rev-vdW-DF2 run on SiH3CH3* → CH3* + SiH3* on Si-terminated TaSi2(10-12) with 3.9 N(CH3)2 nm⁻² preadsorbed, slab cell with a surface area of 1.53 nm² (remark: this method missed its lab check on clean surfaces' barriers; an adsorbed state may be short-lived; the layer rearranges into a higher form than its reference, and a lower one may exist; only an estimate, as no saddle converged) finished: activation energy from the adsorbed reactant = 2.33 eV
PBE0-D3(BJ)/SMD//B3LYP-D4 run on In–O bond scission in InCl2(H2O)-OIn(OH)2(H2O), a molecular model of In2O3, via acidic hydrolysis with H3O⁺ in water, hydrolytic pathway, 1 M etchant, 3 added explicit waters (remark: this method missed its lab check; the metal has fewer neighbors than in many solids, so may react far more easily than its film; the metal may hold too few waters; ωB97M-V's barriers on metals are below measured ones; forms with a further bridge, which can be much lower, were left out) finished: activation free energy at 25 °C (largest rise from the reactants or any earlier minimum) = 31.4 kJ/mol, log10 of the per-bond transition state theory rate in s⁻¹ at 25 °C in 1 M etchant = 7.3
HSE06 on r²SCAN geometries run on amorphous In-Ga-Zn-O (In:Ga:Zn = 1:3:6), O atom (bonded to 1 Ga and 2 Zn; to 1 In, 1 Ga and 1 Zn without the defect; 3.77 Å from the defect) at an O vacancy (charge +2; the missing O was bonded to 2 Ga and 2 Zn; nearest metals Zn at 2.1 Å, Ga at 2.5 Å, Zn at 2.5 Å, Ga at 3.3 Å and Ga at 3.3 Å) (remark: such values missed their lab check; a learned potential made the glass; includes a lasting rearrangement of the glass) finished: nuclear quadrupole coupling constant C_Q of ¹⁷O = 4.77 MHz
rev-vdW-DF2 run on H2 adsorbed on an aluminum-terminated Al3Ta(110) slab precovered with 21.5 hydrogen atoms per nm², slab cell with a surface area of 1.4 nm² (remark: this method missed its lab check on clean surfaces; the layer is metastable) finished: adsorption energy E_ads (negative = bound) = -0.09 eV, change in E_ads with respect to the pristine surface (positive = less strongly bound) = -0.03 eV
r²SCAN on rescaled RPBE geometries run on hexagonal Co (space group P6_3/mmc), diffusion of interstitial S, ferromagnetic phase (remark: not checked against measurements; this functional tends to overestimate metals' moments) finished: energy barrier to diffusion parallel to the (001) plane uncorrected for zero-point vibrations = 0.45 eV, ZPE-corrected migration energy for diffusion in the (001) plane, ZPE from RPBE = 0.43 eV
r2SCAN run on amorphous In-Ga-Zn-O (In:Ga:Zn = 2:1:3), O atom (bonded to 1 In, 1 Ga and 1 Zn; 3.04 Å from the defect) at an O vacancy holding two H (charge +2; as one H on metal and a hydroxyl; the missing O was bonded to 1 Ga and 3 Zn; nearest metals Zn at 1.9 Å, Zn at 2.0 Å, Zn at 2.3 Å, Ga at 3.1 Å and Zn at 3.4 Å) (remark: such values missed their lab check; a learned potential made the glass) finished: nuclear quadrupole coupling constant C_Q of ¹⁷O = 5.60 MHz, EFG asymmetry parameter η = 0.20
RPBE on rescaled PBEsol geometries run on Ni (space group Fm-3m), free-standing 0.69 nm thick (100) film, 4 atomic layers (remark: this method missed its lab check on elements' work functions) finished: work function = 4.71 eV
ωB97X-D3(BJ) run on first-order saddle point of the gas-phase OAT reaction RhH(PF3)3 + N2O -> RhH(O)(PF3)3 + N2, triplet pathway, step 1 of 2 finished: distance between the N and O atoms whose bond is broken in the reaction = 1.35 angstrom, Mayer bond index of the N-O bond that the reaction cleaves = 1.02, d(Rh–O) for the bond formed by the reaction = 2.20 angstrom, Rh–O Mayer BO (bond made in the reaction) = 0.47
LDA + Kubo-Greenwood on PBEsol geometries run on cubic Cr3Si (space group Pm-3n), random distribution of Si on the Cr sublattice, defect concentration 8% on the Cr sublattice, 6.2 per 100 sites overall, FM starting configuration, frozen lattice, orientationally averaged finished: residual electrical resistivity of the up-spin subband alone (initial moments taken as spin up) = 150 uOhm cm, ρ_0↓ (↓ = spin antiparallel to the starting moments) = 150 uOhm cm
r²SCAN ΔSCF on r²SCAN+rVV10 geometries run on bare Si(100) in the p(2×2) buckled-dimer reconstruction, C atom (bonded to H and 2 C, and to Si of the surface; one of 2 alike) of intact adsorbed phenol, at a coverage of 0.85/nm² (remark: not checked against measurements) finished: core-level C 1s binding-energy shift (relative to C bonded to H and 2 C in gaseous phenol, a mean over 2 such atoms) = -0.87 eV, initial-state part of the C 1s shift (relative to C bonded to H and 2 C in gaseous phenol, a mean over 2 such atoms) = 1.11 eV, final-state (screening) part of the C 1s shift (relative to C bonded to H and 2 C in gaseous phenol, a mean over 2 such atoms) = -1.98 eV
ωB97M-V/C-PCM//B3LYP-D4 run on aqueous cleavage of the Si-N bond of SiCl(OH)2-NHSiH3 (a cluster model of nitride with leftover Cl) by water (helped by NH3), extra explicit waters: 3, etchant: 1 M, mechanism: associative (remark: this method missed its lab check; ωB97M-V's Si-N barriers are far below those from measured etch rates) finished: activation free energy at 25 °C (largest rise from the reactants or any earlier minimum) = 65.4 kJ/mol, log10 of the per-bond transition state theory rate in s⁻¹ at 25 °C in 1 M etchant = 1.3
PBEsol ΔSCF on r²SCAN+rVV10 geometries run on hydroxylated m-ZrO2(-111) at a bridging OH coverage of 4.5 nm⁻², surface O atom (bonded to H and 2 Zr, and to Hf of the adsorbate; 0.2 Å below the adsorbate-free surface's top heavy atom) beside the adsorbed product of the step O-H* + O-HfCl3* → (O)2HfCl2* + HCl (earlier: HfCl4 binds at O-H and loses Cl as HCl), at a coverage of 0.75/nm² (remark: its lab check passed, but had no case like this; the product may have lower forms) finished: O 1s core-level binding energy (CLBE, from the surface's pre-adsorption vacuum level, aligned to one measured peak) = 536.16 eV, E_B(O 1s) − E_B(substrate O 1s) = 1.33 eV
r2SCAN run on amorphous In-Zn oxide (In:Zn = 1:3), O atom (bonded to 3 In and 1 Zn; 2.75 Å from the defect) at interstitial H (charge +1; as a hydroxyl; nearest metals Zn at 2.3 Å, In at 2.5 Å, In at 2.5 Å, In at 2.7 Å and In at 2.8 Å) (remark: such values missed their lab check; a learned potential made the glass) finished: nuclear quadrupole coupling constant C_Q of ¹⁷O = -1.90 MHz, EFG asymmetry parameter η = 0.44
r2SCAN run on zinc-blende InP (space group F-43m), Be atom occupying an In lattice site complexed with a P vacancy, defect charge of +2 finished: P Bader charge averaged over 3 atoms located 2.8 Å from the center of the defect = -1.15 e, In Bader charge averaged over 3 atoms located 3.9 Å from the center of the defect = 0.76 e, In Bader charge averaged over 6 atoms located 4.2 Å from the center of the defect = 0.83 e, P Bader charge averaged over 2 atoms located 4.5 Å from the center of the defect = -0.80 e, In Bader charge averaged over 2 atoms located 4.9 Å from the center of the defect = 0.82 e, q_Bader(In) for one atom 5.0 Å from the defect center = 0.82 e
r2SCAN run on amorphous In-Ga oxide (In:Ga = 1:5), Ga atom (bonded to 5 O; 2.44 Å from the defect) at interstitial H (charge -1; as a hydroxyl; nearest metals Ga at 2.4 Å, Ga at 2.5 Å, Ga at 2.5 Å, Ga at 2.7 Å and Ga at 2.8 Å) (remark: not checked against measurements; a learned potential made the glass; metals trap two of the electrons, and in HSE06 such forms are almost never as stable as charge +1; without the cell's charged background, about 0.2 eV higher per unit of positive charge; with the core hole its sign may differ) finished: initial-state chemical shift of the Ga 1s binding energy from its mean in the defect-free film = -0.12 eV, defect-induced initial-state shift in the Ga 1s binding energy of the same atom = 0.12 eV
LAK on r²SCAN geometries run on amorphous In-Ga-Zn-O (In:Ga:Zn = 10:1:1), In atom (bonded to 5 O at 2.09 to 2.18 Å), non-defective cell, melt-quench realization 5 (remark: such values missed their lab check, which had only other elements; a learned potential made the glass) finished: QCC C_Q for In-115 = 158 MHz
HSE06 ΔSCF on r²SCAN geometries run on amorphous InZnO_x (In/Zn = 2/1), O atom (neighbours In at 2.04 Å (which has 5 O), In at 2.16 Å (5 O), In at 2.17 Å (5 O)), non-defective cell, melt-quench realization 7 (remark: not checked against measurements; a learned potential made the glass) finished: ΔBE(O 1s) relative to the O mean in the defect-free film = -0.10 eV
HSE06-D3(BJ)//r²SCAN+rVV10 with a ωB97M-V cluster correction run on α-cristobalite SiO2(101) surface with 4.9 single silanol groups/nm², reaction O-Al(OMe)2* + H2O → O-Al(OH)(OMe)* + MeOH (co-reactant's ligand exchange; following O-H* + Al(OMe)3 → O-Al(OMe)2* + MeOH; the grafted Al is bonded to one O and one OH of the surface), A_cell = 1.63 nm² (remark: r2SCAN+rVV10 missed its lab check on barriers) finished: ΔE‡ relative to the adsorbed reactants = 0.44 eV, ΔE‡ relative to separated reactants = -0.48 eV, reverse barrier from the adsorbed products = 0.22 eV
r2SCAN run on amorphous InZnO_x (In/Zn = 1/2), In atom (with a share of the trapped electrons; neighbours O at 2.08, 2.08, 2.32 and 2.36 Å; nearest metal In at 2.91 Å; 3.43 Å from the defect) at interstitial H (charge -1; as a hydroxyl; nearest metals Zn at 2.5 Å, Zn at 2.6 Å, Zn at 2.7 Å, Zn at 2.8 Å and Zn at 2.9 Å) (remark: a learned potential made the glass; it may ionize in a larger cell; metals trap two of the electrons, and in HSE06 such forms are almost never as stable as charge +1; includes a lasting rearrangement of the glass) finished: gain ΔN_s in sphere-integrated s-state occupation, referenced to the same atom in the defect-free system = 0.14
HISS + transition-state theory with a kT/h prefactor run on near-interface Ga dangling bond with three As back-bonds at Al2O3/In0.5Ga0.5As(110), 1.2 Å into the In0.5Ga0.5As from interface 1, the upper (110) face of In0.5Ga0.5As against Al2O3, total charge +1, reaction: Ga-H + H on an anion → bare Ga + H2 (remark: one path at one site in one model; an end point may not be fully relaxed; the products have a lower arrangement; not checked against measurements) finished: log10 of the ZPE-corrected reverse rate constant in s⁻¹ at 125 °C = 9.2, log10 of the ZPE-corrected reverse rate constant in s⁻¹ at 400 °C = 11.0
DLPNO-CCSD(T)/CBS//B3LYP-D4 plus ωB97M-V/SMD solvation run on the aqueous cleavage of the Si-N bond of SiF3-NHSiH3 (a cluster model of silicon nitride) by OH⁻, 2 further explicit waters, etchant at 1 mol/L, an alternative to the lowest path found, associative path (remark: this method missed its lab check; ωB97M-V's Si-N barriers are far below those from measured etch rates) finished: activation free energy at 25 °C (largest rise from the reactants or any earlier minimum) = 69.9 kJ/mol
DD-PBE0 on HSE06 geometries run on monoclinic Ga2O3, C atom occupying an O lattice site complexed with an interstitial Li atom, charge 0, spin 1/2, on the O site with 4 Ga at a mean 2.01 Å, about C1 symmetry, nucleus: Ga with 3 O at 1.82 to 1.94 Å, 1 C at 1.92 Å and 1 Li at 2.33 Å, 1.92 Å from the atom with the most spin (remark: this charge is never the stable one; the isotropic part lacks core polarization) finished: isotropic hyperfine parameter a(⁶⁹Ga) = -141 MHz, Ga-69 dipolar hyperfine constant A_dip (A∥ = A_iso + 2A_dip) = 4.22 MHz
RPBE on rescaled r²SCAN geometries run on orthorhombic TiSi (space group Pnma), interstitial P atom, lowest-energy site, P referenced to PH3 with H2 as by-product (remark: not checked against measurements) finished: energy of solution ΔE_sol (ZPE not included) = 2.94 eV, solution energy including r2SCAN zero-point energy = 2.77 eV
LDA on r²SCAN+rVV10 geometries run on a shorted capacitor of polar (Pca21) ZrO2 (001) between CoAl(110) electrodes, 8 cation planes thick, CsCl-type CoAl strained to fit the film, abrupt single-domain model, polarization counted from cubic fluorite, polarized from bottom to top, with one O moved from the film's outermost layer into the electrode at the bottom interface, one per 80 Å², neutral cell (remark: the same calculation in r2SCAN+rVV10 missed its lab check; the electrode is strained by up to 6.5%; an energy is sensitive to spin) finished: energy to transfer that O atom into the electrode = 2.97 eV
r2SCAN run on amorphous InGaO_x (In/Ga = 1/2), O atom (bonded to 1 In and 2 Ga; 2.71 Å from the defect) at an O vacancy holding one H (charge +1; as H on metal; the missing O was bonded to 3 Ga; nearest metals Ga at 1.6 Å, Ga at 2.8 Å, Ga at 2.9 Å, In at 3.1 Å and Ga at 3.5 Å) (remark: such values missed their lab check; a learned potential made the glass) finished: nuclear quadrupole coupling constant C_Q of ¹⁷O = 4.40 MHz, EFG asymmetry parameter η = 0.26
r²SCAN with half a core hole run on amorphous InZnO_x (In/Zn = 1/5), mean spectrum of 8 random O atoms, quenched, defect-free, sample ID 4, 1 eV broadening applied, energy calibrant: measured ZnO peak (remark: such values missed their lab check; a learned potential made the glass) finished: O K-edge absorption onset at a cross section of 0.25 Mb = 531.59 eV, O K-edge XAS centroid (528–548 eV) = 538.88 eV, E_peak (O K-edge XAS, peak 1 of 2) = 535.2 eV, photon energy of O K-edge absorption peak 2 of 2 = 538.2 eV
r²SCAN+rVV10 run on charge-compensated Al/Ti co-doped polar orthorhombic Hf0.5Zr0.5O2 (Pca2_1) with Al on 6.25% and Ti on 3.12% of cation sites and vacancies on 1.56% of O sites, no applied stress, one quasirandom Zr15Hf14Al2TiO63 supercell, single-domain homogeneous reversal by way of the T phase (P4_2/nmc) (remark: this method missed its lab check; the tetragonal structure is distorted; real films switch at far lower fields) finished: intrinsic coercive field from max. dE/dP along the path, forward switching = 10.0 MV/cm, backward-switching intrinsic E_c, from the steepest gradient of the energy–polarization path = 6.0 MV/cm
HSE06 run on extra O atom at an interstitial site near the amorphous Hf0.5Zr0.5O2/amorphous SiO2 interface, 4.0 Å inside amorphous Hf0.5Zr0.5O2 from interface 1, 3×Hf + 1×O bonding in charge state +2, 1×Hf + 1×Si in charge state -2 (remark: one site in one model; the defect moves or rebonds away from this site) finished: total spin magnetization in charge state +1 = 1 μ_B, d(O–Hf), shortest bond of the O atom, q = +1 = 2.250 angstrom, intrinsic atomic orbital charge, O atom, q = +1 = -0.49 e, largest atomic Hirshfeld spin population, on O, charge state +1 = 0.78 μ_B
r²SCAN+rVV10 + harmonic transition-state theory on rescaled rev-vdW-DF2 geometries and vibrations run on N in-diffusion at Al/Ni-terminated NiAl(110), θ_N = 5.7 nm⁻² (4 atoms/cell), least-bound adatom, IS: lowest on-surface minimum, FS: lowest subsurface minimum at depth ≤ 2.15 Å, rest of the adlayer still adsorbed (remark: not checked against measurements) finished: base-10 logarithm of the rate constant in s⁻¹ at 200 °C = -1.9, base-10 logarithm of the rate constant in s⁻¹ at 300 °C = 0.7, base-10 logarithm of the rate constant in s⁻¹ at 400 °C = 2.6
PBEsol ΔSCF on r²SCAN+rVV10 geometries run on pristine (010) facet of Pnma NiSi (smallest lattice constant b), C atom (bonded to 2 C and N; one of 2 alike) of intact adsorbed benzotriazole, at a coverage of 0.89/nm² (remark: not checked against measurements; the thin slab distorts; the surface is metastable, as it has a lower form) finished: core-level C 1s binding-energy shift (relative to C bonded to N and 2 C in gaseous benzotriazole, a mean over 2 such atoms, after adding the adsorbate-free surface's work function) = -1.25 eV
r2SCAN run on a-In-Ga-Zn-O (In:Ga:Zn = 5:1:6) containing an O_i defect, at a site where it rests at charge 0 as a peroxide ion, with O bonded to In at 2.17 Å, Zn at 2.21 Å, In at 2.55 Å, and O bonded to In at 2.13 Å, In at 2.38 Å, In at 2.41 Å (remark: a learned potential made the glass; not checked against measurements, and a related check on crystals missed; one site in one model) finished: (0/-2) thermodynamic transition level above the valence band edge = 0.29 eV
rev-vdW-DF2 run on the reaction CH3Cl* → CH3* + Cl* on Rh(100) (remark: this method missed its lab check) finished: activation energy from the adsorbed reactant = 0.65 eV, E_TS relative to the gas-phase reactant = 0.00 eV